1. ordered Hf0.2Ti0.8S2 in P-3m1, -1.5% biaxial strain in the (0001) plane: vdW-DF-cx calculated band gap E_g 0.00 eV
2. La2CoAlO6 in R-3: HSE06 calculated band gap E_g 4.01 eV
3. Ti2N2S in Cmc21, +2% uniaxial strain along [001]: HSE06 calculated band gap E_g 2.19 eV
4. Ti2Sn2S7Se in P3m1, on the lattice of Hf2Sn2S7Se: HISS calculated band gap E_g 1.39 eV